With r2SCAN ΔSCF on r2SCAN+rVV10 geometries, we obtain for a surface Ir atom (bonded to 9 Ir, and to F of the adsorbate; 1.2 Å below the adsorbate-free surface's top heavy atom) beside reacted CF (split into CO (with O from the slab, on Ir) and F (on Ir)) on O-covered Ir(111) (0.25 ML, fcc sites, 2×2) (coverage 0.98 per nm²) (remark: its lab check passed, but had no case like this; other products may be lower) a core-level Ir 4f7/2 binding energy (from the Fermi level, calibrated to one measured line) of 61.03 eV, a core-level Ir 4f7/2 binding-energy shift (relative to the substrate's own line) of 0.22 eV, an initial-state part of the Ir 4f7/2 shift (relative to the substrate's own line) of 0.20 eV and a final-state (screening) part of the Ir 4f7/2 shift (relative to the substrate's own line) of 0.02 eV.